DFT results

At the DFT (PBEsol) level, Fe2PtPd in Pmm2 (on the lattice of Fe2PtNi) shows a total magnetic moment per atom of 1.52 μB per atom.